Simulation summary

Compound  Space group  System  Method  Calculated band gap [eV]
Sn2Pt2S7Se  Cm  uniaxial strain ∥ [010]: -3%  HSE06@PBE  1.42
Sr2SnZrO6  Pmm2  -  revTPSS  2.89